hexagonal Ru [P63/mmc, hexagonal], unsupported (10-10) film with a thickness of 2.35 nm, made, 20 atomic layers, Ru termination top and bottom, bulk-truncated d12 = 0.78 Å / PBEsol on rescaled r²SCAN geometries (remark: functionals differ widely on its moments) / maximum magnetic moment per atomic site: 0.16 μ_B / minimum atomic magnetic moment m_min (negative when opposite to the largest moment): -0.16 μ_B / summed site magnetic moments Σm_i per 20-atom cell: 0.00 μ_B
hexagonal Os [P63/mmc, hexagonal], freestanding nanowire (growth direction [0001], diameter 1.24 nm), 37 atoms per unit cell / RPBE on rescaled r²SCAN geometries (remark: functionals differ widely on its moments) / maximum magnetic moment per atomic site: 0.45 μ_B / minimum atomic magnetic moment m_min (negative when opposite to the largest moment): -0.34 μ_B / summed site magnetic moments Σm_i per 37-atom cell: 1.41 μ_B
TaN [P-6m2], free-standing 0.44 nm thick (11-20) film, 3 atomic layers / RPBE on rescaled r²SCAN geometries / maximum magnetic moment per atomic site: 0.41 μ_B / minimum atomic magnetic moment m_min (negative when opposite to the largest moment): 0.00 μ_B / summed site magnetic moments Σm_i per 6-atom cell: 0.92 μ_B
cubic RuAl [Pm-3m, cubic], freestanding nanowire (growth direction [100], diameter 0.58 nm), wire stoichiometry Al3Ru3, 6 atoms in the 1D unit cell / PBEsol on rescaled r²SCAN geometries / maximum magnetic moment per atomic site: 0.36 μ_B / minimum atomic magnetic moment m_min (negative when opposite to the largest moment): -0.01 μ_B / summed site magnetic moments Σm_i per 6-atom cell: 0.97 μ_B
cubic Ta [Im-3m, cubic], freestanding nanowire (growth direction [110], diameter 1.33 nm), 36 atoms per unit cell / RPBE on rescaled r²SCAN geometries (remark: functionals differ widely on its moments) / maximum magnetic moment per atomic site: 0.11 μ_B / minimum atomic magnetic moment m_min (negative when opposite to the largest moment): 0.00 μ_B / summed site magnetic moments Σm_i per 36-atom cell: 0.90 μ_B
hexagonal Co [P63/mmc, hexagonal], unsupported (0001) film with a thickness of 1.78 nm, made, 9 ML thick / RPBE on rescaled PBEsol geometries / maximum magnetic moment per atomic site: 1.76 μ_B / minimum atomic magnetic moment m_min (negative when opposite to the largest moment): 1.65 μ_B / summed site magnetic moments Σm_i per 9-atom cell: 15.23 μ_B
IrSi [Pnma], free-standing 0.59 nm diameter [001] nanowire, 12 atoms per repeat, as Ir6Si6 / PBEsol on rescaled r²SCAN geometries (remark: partly reconstructed from the ideal cut; its moments gain little, and may vanish with more k-points) / maximum magnetic moment per atomic site: 0.32 μ_B / minimum atomic magnetic moment m_min (negative when opposite to the largest moment): 0.00 μ_B / summed site magnetic moments Σm_i per 12-atom cell: 0.68 μ_B
orthorhombic TiSi [Pnma, orthorhombic], freestanding nanowire (growth direction [001], diameter 0.82 nm), wire stoichiometry Ti9Si9, 18 atoms in the 1D unit cell / RPBE on rescaled r²SCAN geometries / maximum magnetic moment per atomic site: 0.60 μ_B / minimum atomic magnetic moment m_min (negative when opposite to the largest moment): -0.13 μ_B / summed site magnetic moments Σm_i per 18-atom cell: 0.39 μ_B
cubic TiN [Fm-3m, cubic], freestanding nanowire (growth direction [111], diameter 0.48 nm), wire stoichiometry Ti7N7, 14 atoms in the 1D unit cell / DFT (r2SCAN) (remark: magnetic here, unlike the bulk, perhaps spuriously; another spin state competes) / maximum magnetic moment per atomic site: 0.23 μ_B / minimum atomic magnetic moment m_min (negative when opposite to the largest moment): -0.12 μ_B / summed site magnetic moments Σm_i per 14-atom cell: 0.33 μ_B
cubic Rh [Fm-3m, cubic], freestanding nanowire (growth direction [111], diameter 0.8 nm), 24 atoms per unit cell / RPBE on rescaled r²SCAN geometries / maximum magnetic moment per atomic site: 0.50 μ_B / minimum atomic magnetic moment m_min (negative when opposite to the largest moment): 0.03 μ_B / summed site magnetic moments Σm_i per 24-atom cell: 6.22 μ_B
WC [P-6m2], free-standing 1.09 nm diameter [2-1-10] nanowire, 26 atoms per repeat, as W13C13 / RPBE on rescaled r²SCAN geometries (remark: functionals differ widely on its moments; its moments gain little, and may vanish with more k-points; another spin state competes) / maximum magnetic moment per atomic site: 0.09 μ_B / minimum atomic magnetic moment m_min (negative when opposite to the largest moment): -0.02 μ_B / summed site magnetic moments Σm_i per 26-atom cell: 0.29 μ_B
cubic IrAl [Pm-3m, cubic], freestanding nanowire (growth direction [100], diameter 0.59 nm), wire stoichiometry Al3Ir3, 6 atoms in the 1D unit cell / PBEsol on rescaled r²SCAN geometries (remark: functionals differ widely on its moments; its moments gain little, and may vanish with more k-points) / maximum magnetic moment per atomic site: 0.00 μ_B
Si [Fd-3m], cleavage through a sheet of Ti on Si sites in the (111) plane, 1.95 Ti per nm² or 1 per 4 primitive cells of the plane, neutral cell, cut between atomic planes 2.36 Å apart / DFT (r2SCAN) / largest site magnetic moment with the two halves pulled rigidly apart by 1.4 Å: 0.48 μ_B / largest site magnetic moment with the two halves pulled rigidly apart by 2.2 Å: 0.62 μ_B / largest site magnetic moment with the two halves moved rigidly far apart: 0.73 μ_B
orthorhombic RhSi [Pnma, orthorhombic], freestanding nanowire (growth direction [010], diameter 0.75 nm), wire stoichiometry Rh5Si5, 10 atoms in the 1D unit cell / RPBE on rescaled r²SCAN geometries (remark: functionals differ widely on its moments; its moments gain little, and may vanish with more k-points) / maximum magnetic moment per atomic site: 0.00 μ_B
hexagonal MoP [P-6m2, hexagonal], freestanding nanowire (growth direction [2-1-10], diameter 1.21 nm), wire stoichiometry Mo13P13, 26 atoms in the 1D unit cell / RPBE on rescaled r²SCAN geometries (remark: functionals differ widely on its moments) / maximum magnetic moment per atomic site: 0.56 μ_B / minimum atomic magnetic moment m_min (negative when opposite to the largest moment): -0.44 μ_B / summed site magnetic moments Σm_i per 26-atom cell: 1.28 μ_B
cubic RhAl [Pm-3m, cubic], freestanding nanowire (growth direction [100], diameter 0.48 nm), wire stoichiometry Al2Rh2, 4 atoms in the 1D unit cell / DFT (r2SCAN) (remark: magnetic here, unlike the bulk, perhaps spuriously) / maximum magnetic moment per atomic site: 0.40 μ_B / minimum atomic magnetic moment m_min (negative when opposite to the largest moment): -0.01 μ_B / summed site magnetic moments Σm_i per 4-atom cell: 0.78 μ_B
cubic CoSi [P213, cubic], unsupported (111) film with a thickness of 0.51 nm, made, asymmetric slab of 8 atomic layers, Co-terminated top surface cut 0.71 Å above the next Si layer / PBEsol on rescaled r²SCAN geometries (remark: a lower magnetic state may have been missed; functionals differ widely on its moments) / maximum magnetic moment per atomic site: 0.51 μ_B / minimum atomic magnetic moment m_min (negative when opposite to the largest moment): -0.17 μ_B / summed site magnetic moments Σm_i per 16-atom cell: 2.66 μ_B
cubic W [Im-3m, cubic], unsupported (100) film with a thickness of 0.48 nm, made, 3 ML thick / PBEsol on rescaled r²SCAN geometries (remark: functionals differ widely on its moments) / maximum magnetic moment per atomic site: 0.09 μ_B / minimum atomic magnetic moment m_min (negative when opposite to the largest moment): -0.01 μ_B / summed site magnetic moments Σm_i per 3-atom cell: 0.17 μ_B
cubic CoAl [Pm-3m, cubic], freestanding nanowire (growth direction [110], diameter 0.93 nm), wire stoichiometry Al12Co12, 24 atoms in the 1D unit cell / r²SCAN on rescaled PBEsol geometries / maximum magnetic moment per atomic site: 1.62 μ_B / minimum atomic magnetic moment m_min (negative when opposite to the largest moment): -0.04 μ_B / summed site magnetic moments Σm_i per 24-atom cell: 9.59 μ_B
cubic Al3Sc [Pm-3m, cubic], freestanding nanowire (growth direction [111], diameter 0.61 nm), wire stoichiometry Al9Sc3, 12 atoms in the 1D unit cell / DFT (r2SCAN) (remark: magnetic here, unlike the bulk, perhaps spuriously; functionals differ widely on its moments; another spin state competes) / maximum magnetic moment per atomic site: 0.46 μ_B / minimum atomic magnetic moment m_min (negative when opposite to the largest moment): 0.01 μ_B / summed site magnetic moments Σm_i per 12-atom cell: 2.13 μ_B
cubic Ir [Fm-3m, cubic], unsupported (100) film with a thickness of 0.39 nm, made, 2 ML thick / PBEsol on rescaled r²SCAN geometries (remark: the relaxation wasn't fully converged; functionals differ widely on its moments) / maximum magnetic moment per atomic site: 0.00 μ_B
VAl3 [I4/mmm], cleavage on the (001) plane, D022 structure, cut between atomic planes 2.06 Å apart, with Al outermost on one side and V and Al on the other / DFT (r2SCAN) (remark: r2SCAN probably overstates the clean faces' magnetism) / largest site magnetic moment with the two halves pulled rigidly apart by 1.9 Å: 1.32 μ_B / largest site magnetic moment with the two halves pulled rigidly apart by 2.6 Å: 1.37 μ_B / largest site magnetic moment with the two halves pulled rigidly apart by 3.6 Å: 1.37 μ_B / largest site magnetic moment with the two halves moved rigidly far apart: 1.36 μ_B
tetragonal Al3Ti [I4/mmm, tetragonal], freestanding nanowire (growth direction [100], diameter 0.79 nm), D022 structure, 12 atoms per repeat, as Al9Ti3 / PBEsol on rescaled r²SCAN geometries / maximum magnetic moment per atomic site: 1.23 μ_B / minimum atomic magnetic moment m_min (negative when opposite to the largest moment): -0.01 μ_B / summed site magnetic moments Σm_i per 12-atom cell: 2.33 μ_B
tetragonal NbAs [I41md, tetragonal], unsupported (112) film with a thickness of 1.13 nm, made, 10-atomic-layer slab, asymmetrically terminated, topmost layer Nb / DFT (r2SCAN) (remark: magnetic here, unlike the bulk, perhaps spuriously; functionals differ widely on its moments) / maximum magnetic moment per atomic site: 0.90 μ_B / minimum atomic magnetic moment m_min (negative when opposite to the largest moment): -0.03 μ_B / summed site magnetic moments Σm_i per 20-atom cell: 3.16 μ_B
tetragonal TiAl [P4/mmm, tetragonal], freestanding nanowire (growth direction [110], diameter 0.6 nm), indices of the four-atom cell, 5 atoms per repeat, as Al3Ti2 / RPBE on rescaled r²SCAN geometries / maximum magnetic moment per atomic site: 0.96 μ_B / minimum atomic magnetic moment m_min (negative when opposite to the largest moment): -0.02 μ_B / summed site magnetic moments Σm_i per 5-atom cell: 1.69 μ_B
Nb [Im-3m], free-standing 1.24 nm diameter [111] nanowire, 19 atoms per repeat / RPBE on rescaled r²SCAN geometries (remark: functionals differ widely on its moments) / maximum magnetic moment per atomic site: 0.00 μ_B
NiSi2 [Fm-3m], free-standing 0.62 nm thick (111) film, 6 atomic layers, both faces Si-terminated and cut 0.78 Å above the next Ni layer, with 8 H atoms/nm² adsorbed in an ordered layer on the top face / RPBE on rescaled r²SCAN geometries / maximum magnetic moment per atomic site: 0.10 μ_B / minimum atomic magnetic moment m_min (negative when opposite to the largest moment): 0.01 μ_B / summed site magnetic moments Σm_i per 7-atom cell: 0.23 μ_B
cubic Pt [Fm-3m, cubic], freestanding nanowire (growth direction [100], diameter 0.86 nm), 15 atoms per unit cell / RPBE on rescaled PBEsol geometries / maximum magnetic moment per atomic site: 0.22 μ_B / minimum atomic magnetic moment m_min (negative when opposite to the largest moment): 0.04 μ_B / summed site magnetic moments Σm_i per 15-atom cell: 1.77 μ_B
MoSi2 [I4/mmm], free-standing 1.26 nm diameter [110] nanowire, 42 atoms per repeat, as Mo14Si28 / PBEsol on rescaled r²SCAN geometries (remark: functionals differ widely on its moments; its moments gain little, and may vanish with more k-points) / maximum magnetic moment per atomic site: 0.35 μ_B / minimum atomic magnetic moment m_min (negative when opposite to the largest moment): -0.01 μ_B / summed site magnetic moments Σm_i per 42-atom cell: 0.82 μ_B
cubic ZrN [Fm-3m, cubic], unsupported (111) film with a thickness of 0.66 nm, made, 5-layer slab, Zr-terminated on both sides / RPBE on rescaled r²SCAN geometries / maximum magnetic moment per atomic site: 0.43 μ_B / minimum atomic magnetic moment m_min (negative when opposite to the largest moment): -0.05 μ_B / summed site magnetic moments Σm_i per 5-atom cell: 0.81 μ_B
tetragonal TaAs [I41md, tetragonal], freestanding nanowire (growth direction [100], diameter 1.64 nm), wire stoichiometry Ta21As21, 42 atoms in the 1D unit cell / DFT (r2SCAN) (remark: partly reconstructed from the ideal cut; magnetic here, unlike the bulk, perhaps spuriously; functionals differ widely on its moments; its moments gain little, and may vanish with more k-points) / maximum magnetic moment per atomic site: 0.17 μ_B / minimum atomic magnetic moment m_min (negative when opposite to the largest moment): -0.05 μ_B / summed site magnetic moments Σm_i per 42-atom cell: 0.43 μ_B
hexagonal VSi2 [P6222, hexagonal], freestanding nanowire (growth direction [0001], diameter 0.48 nm), wire stoichiometry V3Si6, 9 atoms in the 1D unit cell / RPBE on rescaled r²SCAN geometries (remark: partly reconstructed from the ideal cut; functionals differ widely on its moments) / maximum magnetic moment per atomic site: 1.15 μ_B / minimum atomic magnetic moment m_min (negative when opposite to the largest moment): -0.45 μ_B / summed site magnetic moments Σm_i per 9-atom cell: 0.28 μ_B